Simulation summary

| formula | symmetry | method | formation enthalpy [eV per atom] |
|---|---|---|---|
| Re4P | P63/mmc, No. 194 | DFT (PBE) | -0.08 |